Ce3SiN5 (space group I4/mcm) by DFT-r2SCAN => mean Bader charge (Ce) 2.02 e, mean Bader charge (Si) 3.11 e, mean Bader charge (N) -1.83 e
KYZnCl₆ (space group P3̄1c, trigonal) by r2SCAN+rVV10 => mean Bader charge (K) 0.87 e, mean Bader charge (Y) 2.19 e, mean Bader charge (Zn) 1.24 e, mean Bader charge (Cl) -0.72 e
ScPtGaSi (space group Amm2, orthorhombic) by DFT-r2SCAN => mean Bader charge (Sc) 1.58 e, mean Bader charge (Pt) -1.76 e, mean Bader charge (Ga) 0.06 e, mean Bader charge (Si) 0.13 e
V2FePt (space group P4/mmm) by DFT-r2SCAN => mean Bader charge (V) 0.95 e, mean Bader charge (Fe) -0.12 e, mean Bader charge (Pt) -1.77 e
Y₂BiGaS₆ (space group P2₁/m, monoclinic) by r2SCAN+rVV10 => mean Bader charge (Y) 2.03 e, mean Bader charge (Bi) 1.36 e, mean Bader charge (Ga) 1.32 e, mean Bader charge (S) -1.12 e
Sr2Pd21As6 (space group Fm-3m) by DFT-r2SCAN => mean Bader charge (Sr) 1.39 e, mean Bader charge (Pd) -0.18 e, mean Bader charge (As) 0.16 e
Na₂BaUF₈ (space group P1, triclinic) by r2SCAN+U => mean Bader charge (Na) 0.91 e, mean Bader charge (Ba) 1.73 e, mean Bader charge (U) 2.91 e, mean Bader charge (F) -0.81 e
W₅O₁₁(PO₄)₂ (space group P2₁, monoclinic) by r2SCAN+U => mean Bader charge (W) 3.19 e, mean Bader charge (P) 3.93 e, mean Bader charge (O) -1.25 e
Ti₄Rh₃Pt₂ (space group C2/m, monoclinic) by DFT-r2SCAN => mean Bader charge (Ti) 1.48 e, mean Bader charge (Rh) -1.02 e, mean Bader charge (Pt) -1.44 e
Cs4KI5 (space group I4/mmm) by r2SCAN+rVV10 => mean Bader charge (Cs) 0.81 e, mean Bader charge (K) 0.86 e, mean Bader charge (I) -0.82 e
K₃YSc₂Se₆ (space group C2/m, monoclinic) by r2SCAN+rVV10 => mean Bader charge (K) 0.79 e, mean Bader charge (Y) 1.97 e, mean Bader charge (Sc) 1.83 e, mean Bader charge (Se) -1.33 e
CaMg4Ge3 (space group P4/mmm) by DFT-r2SCAN => mean Bader charge (Ca) 1.42 e, mean Bader charge (Mg) 1.53 e, mean Bader charge (Ge) -2.51 e
Cs₄CuAgP₂ (space group C2/m, monoclinic) by r2SCAN+rVV10 => mean Bader charge (Cs) 0.69 e, mean Bader charge (Cu) -0.07 e, mean Bader charge (Ag) -0.21 e, mean Bader charge (P) -1.24 e
Cu2HgIn2S5 (space group Cm) by DFT-r2SCAN => mean Bader charge (Cu) 0.54 e, mean Bader charge (Hg) 0.55 e, mean Bader charge (In) 1.30 e, mean Bader charge (S) -0.85 e
HfTiP (space group Pnma) by DFT-r2SCAN => mean Bader charge (Hf) 1.20 e, mean Bader charge (Ti) 0.89 e, mean Bader charge (P) -2.09 e
VRh4Pt2 (space group C2/m) by DFT-r2SCAN => mean Bader charge (V) 1.37 e, mean Bader charge (Rh) -0.07 e, mean Bader charge (Pt) -0.54 e
RuBi₄I₂ (space group I4/m, tetragonal) by r2SCAN+rVV10 => mean Bader charge (Ru) -0.57 e, mean Bader charge (Bi) 0.39 e, mean Bader charge (I) -0.50 e
Mg2Pd3 (space group P4/mmm) by DFT-r2SCAN => mean Bader charge (Mg) 1.59 e, mean Bader charge (Pd) -1.06 e
HfCo4Sn6 (space group I-42m) by DFT-r2SCAN => mean Bader charge (Hf) 1.49 e, mean Bader charge (Co) -0.56 e, mean Bader charge (Sn) 0.12 e
Ti₂SnTaO₈ (space group Cmmm, orthorhombic) by r2SCAN+U => mean Bader charge (Ti) 2.29 e, mean Bader charge (Sn) 2.59 e, mean Bader charge (Ta) 3.06 e, mean Bader charge (O) -1.28 e
lead tellurate (PbTeO₄) (space group C2/c, monoclinic) by DFT-r2SCAN => mean Bader charge (Pb) 1.48 e, mean Bader charge (Te) 3.44 e, mean Bader charge (O) -1.23 e
Ba₃CaTi₂O₈ (space group P3̄m1, trigonal) by DFT-r2SCAN => mean Bader charge (Ba) 1.59 e, mean Bader charge (Ca) 1.57 e, mean Bader charge (Ti) 2.17 e, mean Bader charge (O) -1.33 e
CaIn₁₅Sn₄ (space group P4/mmm, tetragonal) by DFT-r2SCAN => mean Bader charge (Ca) 1.32 e, mean Bader charge (In) -0.04 e, mean Bader charge (Sn) -0.17 e
C₁₄H₁₇NO₃ (space group P1̄, triclinic) by r2SCAN+rVV10 => mean Bader charge (C) 0.24 e, mean Bader charge (H) 0.10 e, mean Bader charge (O) -1.25 e, mean Bader charge (N) -1.33 e
CsThS₃ (space group C2/m, monoclinic) by r2SCAN+rVV10 => mean Bader charge (Cs) 0.81 e, mean Bader charge (Th) 2.38 e, mean Bader charge (S) -1.06 e
LaTaN3 (space group C2/m) by DFT-r2SCAN => mean Bader charge (La) 1.97 e, mean Bader charge (Ta) 2.53 e, mean Bader charge (N) -1.50 e
HfCuGa (space group P6₃mc, hexagonal) by DFT-r2SCAN => mean Bader charge (Hf) 1.55 e, mean Bader charge (Cu) -0.84 e, mean Bader charge (Ga) -0.71 e
NbPt₆Sn (space group P4/mmm, tetragonal) by DFT-r2SCAN => mean Bader charge (Nb) 1.75 e, mean Bader charge (Pt) -0.48 e, mean Bader charge (Sn) 1.11 e
CaBi (space group C2/m) by r2SCAN+rVV10 => mean Bader charge (Ca) 1.36 e, mean Bader charge (Bi) -1.36 e
Pd₂Pt₇CuSb₂ (space group Cmmm, orthorhombic) by DFT-r2SCAN => mean Bader charge (Pd) -0.13 e, mean Bader charge (Pt) -0.28 e, mean Bader charge (Cu) 0.47 e, mean Bader charge (Sb) 0.89 e
potassium bromate (KBrO₃) (space group R3m, rhombohedral) by DFT-r2SCAN => mean Bader charge (K) 0.89 e, mean Bader charge (Br) 2.12 e, mean Bader charge (O) -1.01 e
La₂Pd₃PtSn₂ (space group P3m1, trigonal) by DFT-r2SCAN => mean Bader charge (La) 1.61 e, mean Bader charge (Pd) -0.78 e, mean Bader charge (Pt) -1.27 e, mean Bader charge (Sn) 0.19 e